{"formula": "Br-exchanged Ge(100)-(2×1):H (one H per dimer atom) with 4.7 H per nm² converted to Br", "case": "cell area 1.28 nm²", "xc": "r2SCAN+rVV10", "remark": "from a provisional projection", "mean Br-Ge ICOHP (added Br bonded to 1 Ge) [eV]": -5.85, "mean Br-Ge bond order ICOBI (added Br bonded to 1 Ge)": 0.93}
{"formula": "CoSi2(111) with an Si-Co-Si surface trilayer, originally bare, with an adsorbed Br density of 16.4 atoms nm⁻²", "case": "removal of one surface atom as Co(g), cell area 1.10 nm²", "xc": "r2SCAN+rVV10", "remark": "not checked against measurements; a rebuilt layer, which a real surface needn't reach; an upper bound; r2SCAN+rVV10's magnetism here may be an artefact", "removal energy (at the easiest site found, with any ligands taken from the surface) [eV]": 5.59}
{"formula": "ZnF2(110) with one added ZnF2 unit", "case": "reaction Zn* + 2 F* + HCOOH(g) → ZnF(HCOO)(g) + HF(g) at the added Zn atom (originally bonded to 5 F), cell area 1.65 nm²", "xc": "r2SCAN+rVV10", "remark": "this method missed its lab check on which materials etch", "overall reaction energy per atom removed [eV]": 2.39}
{"formula": "NbP", "sg": "I41md", "case": "free-standing 1.09 nm thick (112) film, 10 atomic layers, unlike faces with the top one Nb-terminated, with 3.4 O atoms/nm² adsorbed in an ordered layer on the top face, 300 K, current along [11-1]", "xc": "RPBE on rescaled r2SCAN geometries", "remark": "not checked against measurements", "ballistic conductance per width (Fermi level shifted by -0.2 eV) [G₀/nm]": 1.71, "ballistic conductance per width (Fermi level shifted by -0.1 eV) [G₀/nm]": 2.20, "ballistic conductance per width (Fermi level shifted by +0.1 eV) [G₀/nm]": 2.08, "ballistic conductance per width (Fermi level shifted by +0.2 eV) [G₀/nm]": 2.76}
{"formula": "Ti2AlN", "sg": "No. 194", "case": "Zn diffusion via vacancies, substitutional on the Al site, paired with V_Al", "xc": "PBEsol on r2SCAN geometries", "remark": "not checked against measurements; activation energies built on it missed their lab check", "migration barrier (within the (001) plane) [eV]": 0.74, "top of the highest hop in which the guest moves (above the lowest guest-vacancy pair) [eV]": 0.67}
{"formula": "amorphous phase of In-Ga-Zn-O with 2:1:3 cation stoichiometry", "case": "Zn atom (bonded to 4 O; 3.60 Å from the defect) at an O vacancy (charge +2; the missing O was bonded to 1 Ga and 3 Zn; nearest metals Zn at 2.2 Å, Ga at 2.2 Å, Zn at 2.2 Å, Zn at 2.6 Å and Ga at 3.2 Å)", "xc": "HSE06 on r2SCAN geometries", "remark": "such values missed their lab check; a learned potential made the glass; includes a lasting rearrangement of the glass", "quadrupole coupling C_Q of ⁶⁷Zn [MHz]": 17.4}
{"formula": "cyclo[CH2CH2CH2CH2CH2] adsorbed on Al/Cu-terminated θ-CuAl2(101)", "xc": "rev-vdW-DF2", "zero-point energy change on adsorption [eV]": 0, "net Bader charge on the adsorbate [e]": -0.09, "work function change on adsorption (one adsorbate per 1.41 nm²) [eV]": -0.13, "highest harmonic wavenumber of the adsorbate [cm-1]": 2995}
{"formula": "InGaZnO4 in the amorphous phase", "case": "Zn atom (with a share of the trapped electrons; neighbours O at 2.01, 2.09, 2.30 and 2.31 Å; nearest metal Ga at 2.40 Å; 1.72 Å from the defect) at an O vacancy holding one H (charge -1; as H on metal; the missing O was bonded to 1 In, 1 Ga and 1 Zn; nearest metals Ga at 1.7 Å, Zn at 1.7 Å, In at 2.4 Å, Ga at 2.6 Å and In at 2.9 Å)", "xc": "r2SCAN", "remark": "such values missed their lab check; a learned potential made the glass; it may ionize in a larger cell; metals trap two of the electrons, and in HSE06 such forms are almost never as stable as charge +1", "quadrupole coupling C_Q of ⁶⁷Zn [MHz]": 16.6, "field-gradient asymmetry η": 0.38}
{"formula": "a-HfO2/a-InGaZn4O7 stack", "case": "In atom (bonded to 5 O at 2.09 to 2.33 Å; 3.8 Å from the defect's centre; 4.1 Å into the amorphous InGaZn4O7 from the interface) at a Zn vacancy with added H (charge +2; spin moment 1 μB; 2.5 Å into the amorphous InGaZn4O7 from the interface) in a stack", "xc": "HSE06 ΔSCF", "remark": "atoms' shifts narrowly missed their lab check; one small model of the interface; the mean of any spin-split line; includes a wider rearrangement of the stack; atoms move off their sites; the passivant doesn't stay bonded at the defect", "core-level In 3d binding-energy shift (relative to the mean line inside the amorphous InGaZn4O7 without the defect) [eV]": -0.07}
{"formula": "bcc iron", "sg": "No. 229", "case": "Ir on a lattice site", "xc": "RPBE", "local moment on the solute [μB]": 0.5, "change in the total moment from the defect [μB]": 0.1}
{"formula": "amorphous phase of In-Ga-Zn-O with 2:3:1 cation stoichiometry", "case": "O atom (neighbours Zn at 1.96 Å (which has 4 O), Ga at 2.03 Å (5 O), In at 2.11 Å (6 O), In at 2.33 Å (6 O)), melt-quench model no. 6, without defects", "xc": "r2SCAN", "remark": "not checked against measurements; a learned potential made the glass", "initial-state O 1s binding-energy shift (relative to its element's mean in the defect-free film) [eV]": 0.28}
{"formula": "SiBCN (amorphous, 8 at% H, model formula Si28B24N54C8H10)", "case": "reaction B-C + HBr → B-Br + H-C of one molecule with one B-C bond, at one 1.61 Å bond picked for a low transition state and for a low product, with the attacked B bonded to 2 N and 1 C, and the leaving C to 4 B at angles of 109°, 111° and 118° to the bond, in the product", "xc": "r2SCAN+rVV10", "remark": "the glass is a bond-switching model", "distance from the attacked B to the leaving C [Å]": 2.98, "distance from the attacked B to the molecule's Br [Å]": 2.03, "distance from the molecule's Br to the transferred H [Å]": 3.19, "distance from the leaving C to the transferred H [Å]": 1.08}
{"formula": "ordered Ga0.875Al0.125As", "sg": "No. 216", "case": "substitutional vanadium on the Al site, ordered alloy", "xc": "DD-RSH-CAM", "remark": "this method missed its lab check", "highest stable charge [e]": 0.00, "lowest stable charge [e]": -1}
{"formula": "Si (silicon)", "case": "Au–Na defect pair (Au_Si–Na_i), charge +1, spin 1/2, about Cs symmetry, nucleus: Na with 9 Si at 2.52 to 2.84 Å and 1 Au at 2.68 Å, part of the defect, 4.47 Å from the atom with the most spin", "xc": "r2SCAN on HSE06 geometries", "remark": "the ground state is unsure; the isotropic part lacks core polarization", "isotropic ²³Na hyperfine coupling a [MHz]": 1.34, "axial ²³Na hyperfine coupling b (A∥ = a + 2b) [MHz]": 0.61}
{"formula": "exit-channel complex of the gas-phase HfF4 + Ga(CH3)3 → Hf(CH3)F3 + Ga(CH3)2F ligand exchange", "case": "singlet state", "xc": "PBE0-D3(BJ)//ωB97X-D3(BJ)", "remark": "not checked against measurements", "enthalpy at 298 K relative to the separated reactants [kJ/mol]": -55.0}
{"formula": "C", "sg": "Fd-3m", "case": "Re on C's site, net spin 1 μB at charge 0 and 0 μB at charge -1", "xc": "DD-r2SCAN", "remark": "such values missed their lab check", "emission width at 0 K (electron capture at charge 0) [eV]": 0.13, "emission width at 0 K (hole capture at charge -1) [eV]": 0.12}
{"formula": "pristine (110) surface of rutile TiO2", "case": "ordered monolayer of the carboxylic acid C7H5F9O2 (R-COOH → RCOO* + H*, R = 1H,1H,2H,2H-perfluorohexyl, H* on a surface anion), grafting density 2.09 molecules/nm², 2 per simulation cell", "xc": "BEEF-vdW on rev-vdW-DF2 geometries", "remark": "not checked against measurements; sensitive to the slab's thickness", "reaction energy per molecule (from the uncoated surface and the gas, negative if favourable) [eV]": -1.87}
{"formula": "HfO2(-111) (monoclinic, hydroxylated, terminal OH 2.3/nm², bridging OH 2.3/nm²)", "case": "band of the antisymmetric Mo-O stretch of O bonded to Hf and Mo (one mode per cell) at the reacting site after the step O-MoO2Cl* + H2O → O-MoO2(OH)* + HCl (earlier: MoO2Cl2 binds at O-H and loses Cl as HCl), simulation cell of 1.3 nm²", "xc": "r2SCAN+rVV10", "remark": "not checked against measurements; the product may have lower forms", "infrared intensity (per cell, field normal to the surface) [km/mol]": 2.1}
{"formula": "alpha-Al2O3", "sg": "R-3c", "case": "Y on Al's site next to a vacancy of O, in its lowest form at each charge", "xc": "DD-r2SCAN", "remark": "not checked against measurements", "relaxation volume (charge 0) [Å³]": 9.3, "slope of the formation energy with tensile biaxial strain in the (001) plane (charge 0) [meV/%]": -359, "slope of the formation energy with tensile strain under uniaxial stress along [100] (charge 0, minimum over orientations) [meV/%]": -132, "slope of the formation energy with tensile strain under uniaxial stress along [100] (charge 0, maximum over orientations) [meV/%]": -121}
{"formula": "As vacancy near the interface of pseudomorphic In0.5Ga0.5P on GaAs(001)", "case": "4.9 Å into the GaAs from interface 1, site bonded to 4 Ga", "xc": "HSE06", "remark": "one site in one model; one charge is only metastable; this method missed its lab check", "mass-weighted displacement ΔQ between the charge states (+3/+1) [amu^½ Å]": 14.6}
{"formula": "amorphous SiO2 with 1.4 free OH groups per nm²", "case": "recoil ejection of Si(OH) from the surface, 20.29 eV center-of-mass recoil of Si(OH) along the outward normal, with its Si atom 1.05 Å below the highest atom and 3 Si-O bonds to the substrate, cell area 1.45 nm², T = 0 K, one trajectory", "xc": "r2SCAN molecular dynamics", "remark": "a learned potential made the glass", "angle of its flight from the normal (as the SiO2(OH) comes clear) [degrees]": 39, "kinetic energy of its lateral motion (as the SiO2(OH) comes clear) [eV]": 0.82, "kinetic energy of its rotation and vibration (as the SiO2(OH) comes clear) [eV]": 2.00, "kinetic energy of the slab (as the SiO2(OH) comes clear) [eV]": 2.06, "largest displacement in the slab (as the SiO2(OH) comes clear) [Å]": 1.86}
{"formula": "bixbyite yttrium oxide", "case": "substitutional Al on the Y site, charge -1, spin 1/2, on the Y site with 6 O at a mean 2.28 Å, about C1 symmetry, nucleus: Y with 6 O at 2.22 to 2.38 Å, 3.83 Å from the atom with the most spin", "xc": "HSE06", "remark": "hardly checked against measurements for such a metal; the orbital term is left out, and may be large; the isotropic part lacks core polarization", "principal ⁸⁹Y hyperfine value (smallest in size) [MHz]": -12.7, "principal ⁸⁹Y hyperfine value (middle in size) [MHz]": -13.4, "principal ⁸⁹Y hyperfine value (largest in size) [MHz]": -18.9}
{"formula": "short-circuited Ti(0001)/Hf0.5Zr0.5O2(001)/Ti(0001) capacitor with a polar Pca2_1 film", "case": "d = 8 cation planes, ordered cation sublattice, hcp Ti strained to be commensurate with the film, one domain, abrupt junctions, P referred to the cubic fluorite parent phase", "xc": "r2SCAN+rVV10", "remark": "not checked against measurements; the film became distorted at an interface", "out-of-plane electric field in the film (negative if it opposes the polarization) [MV/cm]": -2.8}
{"formula": "Ru(0001), with a full layer of H in fcc hollows", "case": "surface Ru atom (bonded to 2 H and 9 Ru, and to C of the adsorbate; 0.1 Å above the adsorbate-free surface's top heavy atom) beside intact adsorbed CF2, coverage 0.99 per nm²", "xc": "r2SCAN ΔSCF on r2SCAN+rVV10 geometries", "remark": "its lab check passed, but had no case like this; at best metastable, as a reacted form is lower; a bond of the surface opens", "core-level Ru 3d5/2 binding energy (from the Fermi level, calibrated to one measured line) [eV]": 279.87, "core-level Ru 3d5/2 binding-energy shift (relative to the substrate's own line) [eV]": -0.12, "initial-state part of the Ru 3d5/2 shift (relative to the substrate's own line) [eV]": -0.18, "final-state (screening) part of the Ru 3d5/2 shift (relative to the substrate's own line) [eV]": 0.06}